Task: estimate the LDA result for Ti<sub>2</sub>Ru<sub>3</sub>Ga in P-3m1, trigonal.
Answer: density of states within about 0.4 eV of the Fermi level 0.579 states/eV per atom

Q: What does GGA-PBEsol give for a neutral vacant O site (next to 1 V) in VNbW<sub>2</sub>O<sub>10</sub> in P4mm, tetragonal (28-atom cell) (remark: doubtful: the moment doesn't fit the electron count, so bands are partly filled on this k-mesh)?
A: The density of states within about 0.4 eV of the Fermi level is 0.311 states/eV per atom, the spin polarisation near the Fermi level is -1.28 %, the net spin moment of the cell is 2.981 μB and the largest spin moment on one atom is 1.310 μB.